Computed values

the production of OH⁻ plus Ge(OH)$_{3}$ by dissociative attachment of a free electron to vapor-phase Ge(OH)$_{4}$ was studied in ωB97M-V//ωB97X-D3(BJ) (remark: not checked against measurements), where its thermochemical threshold E$_{th}$(0 K) equals 2.71 eV.

the gas-phase dissociative ionization e⁻ + InMe2(acac) → InMe(acac)⁺ + CH3 + 2 e⁻ (acac: acetylacetonato) was studied in B2GP-PLYP-D3(BJ)//ωB97X-D3(BJ) (remark: not checked against measurements), where its thermochemical threshold E$_{th}$(0 K) equals 8.50 eV.

electron-impact dissociative attachment of OsI4 gas forming OsI3 and I⁻ was studied in r2SCAN-D4//ωB97X-D3(BJ) (remark: not checked against measurements), where its thermochemical threshold E$_{th}$(0 K) equals -0.70 eV.

Within ωB97M-V//ωB97X-D3(BJ), the gas-phase ion-pair formation e⁻ + W(PH3) → W⁻ + PH3⁺ + e⁻ (remark: not checked against measurements; includes a large, rough spin-orbit shift; a ground state's spin is unsure; the neutral has a lower form) is found to have a thermochemical threshold E$_{th}$(0 K) of 9.76 eV.

the gas-phase dissociative electron attachment e⁻ + InEt2Cl → InEt2⁻ + Cl was studied in PBE0-D3(BJ)//ωB97X-D3(BJ) (remark: not checked against measurements), where its thermochemical threshold E$_{th}$(0 K) equals 3.11 eV.

the gas-phase ion-pair formation e⁻ + Zr(SMe)4 → Zr(SMe)3⁺ (rearranged) + SMe⁻ + e⁻ was studied in ωB97M-V//ωB97X-D3(BJ) (remark: not checked against measurements), where its thermochemical threshold E$_{th}$(0 K) equals 8.14 eV.

the gas-phase dissociative ionization e⁻ + CuHCl → CuCl⁺ + H + 2 e⁻ was studied in CCSD(T)//ωB97X-D3(BJ) (remark: not checked against measurements), where its thermochemical threshold E$_{th}$(0 K) equals 11.52 eV.

the gas-phase dissociative ionization e⁻ + WCl4Br → WCl4 + Br⁺ + 2 e⁻ was studied in B2GP-PLYP-D3(BJ)//ωB97X-D3(BJ) (remark: not checked against measurements), where its thermochemical threshold E$_{th}$(0 K) equals 14.00 eV.

the gas-phase dissociative electron attachment e⁻ + CH2NHMe → CH2=NH + CH3⁻ (parent molecule: methylaminomethyl radical) was studied in B2GP-PLYP-D3(BJ)//ωB97X-D3(BJ) (remark: not checked against measurements), where its thermochemical threshold E$_{th}$(0 K) equals 0.87 eV.

the electron-induced dipolar dissociation of gaseous WF(OH) into WF⁺ and OH⁻ was studied in ωB97M-V//ωB97X-D3(BJ) (remark: not checked against measurements; a ground state's spin is unsure), where its thermochemical threshold E$_{th}$(0 K) equals 11.86 eV.

Within ωB97M-V//ωB97X-D3(BJ), the gas-phase dissociative ionization e⁻ + AsH(NHMe)2 → AsH(NHMe)⁺ + NHMe + 2 e⁻ (remark: not checked against measurements) is found to have a thermochemical threshold E$_{th}$(0 K) of 9.58 eV.

Within CCSD(T)//ωB97X-D3(BJ), the dipolar dissociation (DD) channel e⁻ + AlCl2(OSiH3) → Cl⁻ + [AlCl(OSiH3)]⁺ + e⁻ (gas phase) (remark: not checked against measurements) is found to have a thermochemical threshold E$_{th}$(0 K) of 8.94 eV.

Within PBE0-D3(BJ)//ωB97X-D3(BJ), the gas-phase dissociative electron attachment e⁻ + 4-MeOC6H4NH2 → C7H8NO (SMILES COc1ccc([NH])cc1) + H⁻ (parent molecule: 4-methoxyaniline) (remark: not checked against measurements) is found to have a thermochemical threshold E$_{th}$(0 K) of 3.03 eV.

the gas-phase ion-pair formation e⁻ + AlMe(OMe) → Al(OMe)⁺ + CH3⁻ + e⁻ was studied in ωB97M-V//ωB97X-D3(BJ) (remark: not checked against measurements), where its thermochemical threshold E$_{th}$(0 K) equals 10.03 eV.

Within ωB97M-V//ωB97X-D3(BJ), the gas-phase EI fragmentation NFCl$_{2}$ + e⁻ → [NFCl]⁺ + Cl + 2e⁻ (remark: not checked against measurements) is found to have a thermochemical threshold E$_{th}$(0 K) of 12.17 eV.

Within PBE0-D3(BJ)//ωB97X-D3(BJ), the Al(SH)$_{2}$⁺ + SH + 2e⁻ channel in electron ionization of gas-phase Al(SH)$_{3}$ (remark: not checked against measurements) is found to have a thermochemical threshold E$_{th}$(0 K) of 11.09 eV.

Within ωB97M-V//ωB97X-D3(BJ), the MgBr⁺ + NH$_{2}$ + 2e⁻ channel in electron ionization of gas-phase MgBr(NH$_{2}$) (remark: not checked against measurements) is found to have a thermochemical threshold E$_{th}$(0 K) of 11.12 eV.

Within CCSD(T)//ωB97X-D3(BJ), the ionizing electron collision that splits a free MnO molecule to give O + Mn⁺ + 2e (remark: not checked against measurements; a large triples correction) is found to have a thermochemical threshold E$_{th}$(0 K) of 11.10 eV.

the gas-phase dissociative electron attachment e⁻ + AuMe(PH3) → Au(PH3)⁻ + CH3 was studied in B2GP-PLYP-D3(BJ)//ωB97X-D3(BJ) (remark: not checked against measurements), where its thermochemical threshold E$_{th}$(0 K) equals 1.74 eV.

Within ωB97M-V//ωB97X-D3(BJ), the gas-phase dissociative ionization e⁻ + Ta(NtBu)Br → TaBr⁺ + NtBu + 2 e⁻ (remark: not checked against measurements; a ground state's spin is unsure; spin-contaminated) is found to have a thermochemical threshold E$_{th}$(0 K) of 13.34 eV.

the gas-phase dissociative ionization e⁻ + In(vinyl) → In + C2H3⁺ + 2 e⁻ was studied in PBE0-D3(BJ)//ωB97X-D3(BJ) (remark: not checked against measurements), where its thermochemical threshold E$_{th}$(0 K) equals 11.19 eV.

Within B2GP-PLYP-D3(BJ)//ωB97X-D3(BJ), the gas-phase ion-pair formation e⁻ + BH3(SMe2) → BH2(SMe2)⁺ + H⁻ + e⁻ (remark: not checked against measurements) is found to have a thermochemical threshold E$_{th}$(0 K) of 9.21 eV.

Within r2SCAN-D4//ωB97X-D3(BJ), the gas-phase dissociative electron attachment e⁻ + pyrrolidine → C4H8N⁻ (SMILES [CH]1CCCN1) + H (remark: not checked against measurements) is found to have a thermochemical threshold E$_{th}$(0 K) of 4.05 eV.

dissociative electron ionisation of an isolated ZrF$_{2}$Cl molecule giving neutral ZrFCl, F⁺ and 2 outgoing electrons was studied in ωB97M-V//ωB97X-D3(BJ) (remark: not checked against measurements), where its thermochemical threshold E$_{th}$(0 K) equals 24.33 eV.